Computed values

Compound	System	Functional	Remark	log10(reaction probability per collision from the gas) at 300 °C, site blocking by the layer ignored
dissociation of adsorbed SiH$_2$Cl$_2$ into SiHCl$_2$* and H* on Si-terminated CoSi$_2$(111) bearing 3.4 acetylacetonate per nm²	1.49 nm² cell, acac: acetylacetonate	harmonic transition-state theory on optB88-vdW//rev-vdW-DF2	the same calculation in rev-vdW-DF2 missed its lab check on clean surfaces' barriers; the layer has a lower arrangement that the search missed; the surface itself rearranges; counts from the reactant's rearranged layer; the top may be too high, as its layer is in a higher form than the reactant's	-5.5
the reaction MoF5* → MoF4* + F* on Mo(110) precovered with 3.6 C2H5 per nm²	1.12 nm² cell	harmonic transition-state theory on r²SCAN+rVV10//rev-vdW-DF2	the same calculation in rev-vdW-DF2 missed its lab check on clean surfaces' barriers; may be too fast, as any rise to the separated fragments isn't counted	0.0
reaction Ir(EtCp)(chd)* → Ir(EtCp)* + chd* on Ir(111) precovered with 5.6 NH per nm²	1.61 nm² cell, chd: 1,3-cyclohexadiene	harmonic transition-state theory on RPBE//rev-vdW-DF2	the surface itself rearranges; counts from the reactant's rearranged layer; the top may be too high, as its layer is in a higher form than the reactant's; the search may have missed a lower arrangement of the layer; DFT didn't follow the whole path; may be too fast, as any rise to the separated fragments isn't counted	-31.5
CH$_3$CH(CH$_3$)OH(ads) → CH$_3$CH(CH$_2$)OH(ads) + H(ads) on Me-amd-precovered (3.1 nm⁻²) Ru(0001)	1.59 nm² cell, Me-amd: N,N'-dimethylacetamidinate	harmonic transition-state theory on RPBE//rev-vdW-DF2	the barrier may be too high, as the path starts above the reactants' lowest state; may be too fast, as any rise to the separated fragments isn't counted	-29.1
reaction Rh(EtCp)(cod)* → Rh(cod)* + (EtCp)* on Rh(111) precovered with 10.2 H per nm²	1.57 nm² cell, cod: 1,5-cyclooctadiene	harmonic transition-state theory on optB88-vdW//rev-vdW-DF2	the same calculation in rev-vdW-DF2 missed its lab check on clean surfaces' barriers; the path may rise further; any barrier to entering the layer is left out; only an estimate, as no saddle converged; may be too fast, as any rise to the separated fragments isn't counted	0.0
reaction TiCpCl3* → TiCpCl2* + Cl* on Al-terminated γ-TiAl(110) precovered with 6.6 H per nm²	slab area 1.37 × 10⁻¹⁴ cm² per cell	harmonic transition-state theory on RPBE//rev-vdW-DF2	counts from the reactant's rearranged layer; the top may be too high, as its layer is in a higher form than the reactant's; may be too fast, as any rise to the separated fragments isn't counted	-1.2
reaction Cu(hfac)2* → Cu(CF3C(O)CC(CF3)O)(hfac)* + H* on Al-terminated θ-CuAl2(001) precovered with 10.9 H per nm²	1.83 nm² cell, hfac: hexafluoroacetylacetonate	harmonic transition-state theory on RPBE//rev-vdW-DF2	the barrier may be too high, as the path starts above the reactants' lowest state; the surface itself rearranges; the layer rearranges into a higher form than its reference, and a lower one may exist; a lower path, on which other bonds change too, may exist; may be too fast, as any rise to the separated fragments isn't counted; further bonds break past the saddle	-25.9
formation of SiCl$_3$* and Cl* from SiCl$_4$* on the Co/Si-terminated CoSi(100) slab with PF$_3$ preadsorbed at a surface density of 3.4 nm⁻²	slab area 1.17 × 10⁻¹⁴ cm² per cell	harmonic transition-state theory on optB88-vdW//rev-vdW-DF2	the same calculation in rev-vdW-DF2 missed its lab check on clean surfaces' barriers; any barrier to entering the layer is left out; DFT didn't follow the whole path; may be too fast, as any rise to the separated fragments isn't counted	-1.6
HCN* dissociation to CH* + N* over N-precovered (12.1 nm⁻²), Si-terminated tetragonal WSi$_2$(112)	slab area 1.24 × 10⁻¹⁴ cm² per cell	harmonic transition-state theory on optB88-vdW//rev-vdW-DF2	the same calculation in rev-vdW-DF2 missed its lab check on clean surfaces' barriers; the layer has a lower arrangement that the search missed; the barrier may be too high, as the path starts above the reactants' lowest state; the saddle has no imaginary mode on a rigid slab; the surface itself rearranges; counts from the reactant's rearranged layer; the top may be too high, as its layer is in a higher form than the reactant's; may include a further rebuilding of the surface; a lower path, on which other bonds change too, may exist; the barrier may be too low, as DFT didn't follow the whole path; any barrier to entering the layer is left out	-1.8
SiCl$_2$* → SiCl* + Cl* elementary reaction on Si-terminated Mo$_3$Si ((110) facet) with an Cl precoverage of 4.4 per nm²	slab area 1.35 × 10⁻¹⁴ cm² per cell	harmonic transition-state theory on optB88-vdW//rev-vdW-DF2	the same calculation in rev-vdW-DF2 missed its lab check on clean surfaces' barriers; any barrier to entering the layer is left out	0.0
reaction Si3H8* → SiH3SiH2* + SiH3* on Si-terminated MnP-type RhSi(011) (axes b < a < c) precovered with 10.1 F per nm²	slab area 1.58 × 10⁻¹⁴ cm² per cell	harmonic transition-state theory on RPBE//rev-vdW-DF2	the layer has a lower arrangement that the search missed; the surface itself rearranges; counts from the reactant's rearranged layer; the top may be too high, as its layer is in a higher form than the reactant's; may include a further rebuilding of the surface; only an estimate, as no saddle converged	-23.4